Simulation summary

| Formula | Symmetry | Case | Functional | Remark | Result |
|---|---|---|---|---|---|
| Si2H4(g) + e⁻ → SiH2⁻(g) + SiH2(g) | - | parent molecule: disilene | CCSD(T)//ωB97X-D3(BJ) | not checked against measurements | reaction threshold energy from thermochemistry at 0 K 1.49 eV |
| ScNiSi3 | Cmmm | r2SCAN structure, axes c < a < b | r2SCAN | - | v_F (Fermi-surface average) 6.89 ×10⁵ m/s |
| lone iridium adatom at an A step on Ir(111) whose edge has nickel in every second site | - | - | RPBE | the same calculation in r2SCAN+rVV10 missed its lab check on barriers; the adatom is metastable, as it's lower once it enters or rearranges the surface; the added element's arrangement is assumed | migration barrier on the upper terrace, by hopping 0.516 eV; ledge diffusion barrier, hopping at the foot of the step 1.277 eV; step-down diffusion barrier via the hopping mechanism, relative to the upper-edge site 0.768 eV; Ehrlich–Schwoebel barrier for hopping (step-descent saddle energy minus terrace saddle energy) 0.186 eV; step-descent barrier by exchange, from the upper step edge 0.239 eV; ES barrier for descent by exchange, E_saddle(step) − E_saddle(terrace) -0.343 eV |
| non-crystalline In–Ga–Zn oxide with [In]:[Ga]:[Zn] = 1:3:6 | - | Ga atom (bonded to 5 O at 1.86 to 2.03 Å), defect-free, quenched sample 2 | LAK on r2SCAN geometries | such values missed their lab check; a learned potential made the glass | NQCC C_Q for Ga-71 -13.3 MHz |
| wurtzite AlN with Mg on 12.5% of the cation sites and Zr on 12.5% of the cation sites, with the dopants filling whole columns along c | - | stress-free, Al36Mg6Zr6N48 cell | r2SCAN+rVV10 | - | c-axis longitudinal acoustic velocity with piezoelectric stiffening 9.51 km/s |
| the reaction Cu(hfac)2* → Cu(CF3C(O)CC(CF3)O)(hfac)* + H* on Cu(111) | - | hfac: hexafluoroacetylacetonate | RPBE//rev-vdW-DF2 | the barrier may be too low, as DFT didn't follow the whole path | transition-state energy referenced to the vapour-phase reactant 2.06 eV |
| gas-phase dissociation Ru(allyl)(CO) → Ru(CO) + allyl | - | - | CCSD(T)//ωB97X-D3(BJ) | not checked against measurements; some of this molecule's thresholds have a large triples correction | D_0 3.01 eV |
| polar orthorhombic (Pca21) ZrO2 with Nb on 12.5% of the cation sites and N on 6.25% of the anion sites | - | stress-free, one quasi-random Zr28Nb4O60N4 cell | HSE06 | not checked against measurements | lattice constant a 5.258 Å; b-axis lattice parameter 5.033 Å; c-axis length 5.071 Å |
| 4H-SiC | P63mc | substitutional S on the Si site, 4H polytype, charge -2, on the Si site with 4 C at 1.88 to 1.89 Å, atom: C with 3 Si at 1.84 to 1.91 Å and 1 S at 1.86 Å, 1.9 Å from the defect | r2SCAN | - | ground-state Bader charge of C -2.13 e; Δq_Bader(C) relative to the pristine bulk 0.60 e |
| heavily Al-doped Si3Ge (P-4m2) with 2.08% substitution on the Si sublattice (7.5×10²⁰ cm⁻³) | - | ordered alloy, periodic array of neutral dopants, site beside 2 Si and 2 Ge, at the undoped r2SCAN lattice, site symmetry mm2, no spin-orbit coupling | HSE06 on r2SCAN geometries | not checked against measurements | calculated E_g (undoped host) 0.908 eV |
| Al3V | I4/mmm | 0.2 at.% excess V, D022 structure | r2SCAN + transition-state theory with r2SCAN vibrations | this method missed its lab check on diffusion in compounds; uses lower magnetic states in which it wasn't relaxed; a lower path may exist | E_a(V, ⊥ c, 300 °C) for net transport, non-tracer 2.51 eV; log10[D_V (cm² s⁻¹)] for net mass transport, not tracer diffusion, at 100 °C, ⊥ c -37.9; log10[D_V (cm² s⁻¹)] for net mass transport, not tracer diffusion, at 300 °C, ⊥ c -26.1; log10[D_V (cm² s⁻¹)] for net mass transport, not tracer diffusion, at 400 °C, ⊥ c -22.8; D_0 of V for net transport (not tracer), ⟂ c 0.0001 cm²/s; activation volume of the non-tracer, net-transport diffusivity of V within the ab plane 0.90 atomic volumes |
| reaction MeCpH* → (MeCp)* + H* on Si-terminated PtSi(011) (axes b < a < c) | - | MeCpH: 1-methylcyclopentadiene | harmonic transition-state theory on optB88-vdW//rev-vdW-DF2 | the same calculation in rev-vdW-DF2 missed its lab check on barriers | log10 of the rate constant of the forward reaction in s⁻¹ at 200 °C 2.3; log10 of the rate constant of the forward reaction in s⁻¹ at 300 °C 4.4; log10 of the rate constant of the forward reaction in s⁻¹ at 400 °C 6.0; log10 of the reverse rate coefficient in s⁻¹ per surface site at 300 °C, for unit coverages of the reacting species 4.9; common logarithm of the reaction probability per molecule striking the surface from the gas at 300 °C 0.0 |
| low-density amorphous InGaZnO4 (5.53 g/cm³) | - | O atom (bonded to 2 In and 1 Ga; 3.48 Å from the defect) at interstitial H (charge -1; as a hydroxyl; nearest metals Zn at 2.3 Å, Zn at 2.4 Å, Ga at 3.0 Å, In at 3.0 Å and Zn at 3.0 Å) | LAK on r2SCAN geometries | such values missed their lab check; a learned potential made the glass; metals trap two of the electrons, and in HSE06 such forms are almost never as stable as charge +1; includes a lasting rearrangement of the glass | nuclear quadrupole coupling constant C_Q of ¹⁷O 4.90 MHz |
| reaction Ru(tmm)(CO)3* → Ru(CH2C(CH)CH2)(CO)3* + H* on Ru/Si-terminated CsCl-type RuSi(110) | - | tmm: trimethylenemethane | harmonic transition-state theory on rev-vdW-DF2 | this method missed its lab check on barriers; the barrier may be too low, as DFT didn't follow the whole path | log10 of the rate constant of the forward reaction in s⁻¹ at 200 °C 4.6; log10 of the rate constant of the forward reaction in s⁻¹ at 300 °C 6.0; log10 of the rate constant of the forward reaction in s⁻¹ at 400 °C 7.0; log10 of the reverse rate coefficient in s⁻¹ per surface site at 300 °C, for unit coverages of the reacting species -5.8; common logarithm of the reaction probability per molecule striking the surface from the gas at 300 °C -6.9 |
| TaN | P-6m2 | isolated [2-1-10] wire in vacuum, 0.61 nm in diameter,, 8 atoms per repeat, as Ta4N4 | RPBE on rescaled r2SCAN geometries | not checked against measurements | E − E_bulk per atom at 0 K 1.180 eV/atom; excess energy normalized by the nominal surface area at 0 K 2.64 J/m2 |
| In(OH)2(H2O)-AsH2 + HO2⁻ reaction in aqueous solution (In–As bond oxidation, InAs cluster model) | - | 3 further explicit waters, etchant at 1 mol/L, multistep oxidation | ωB97M-V/SMD//B3LYP-D4 | this method missed its lab check; the change with temperature is unreliable; probably too high, as this functional overestimates saddles with a long O-O bond; the metal has fewer neighbors than in many solids, so may react far more easily than its film; the metal may hold too few waters; ωB97M-V's barriers on metals are below measured ones | Gibbs free energy of activation ΔG‡ at 80 °C for the greatest climb from the reactants or any previously reached minimum 114.0 kJ mol⁻¹; log10 of the per-bond transition state theory rate in s⁻¹ at 80 °C in 1 M etchant -4.0 |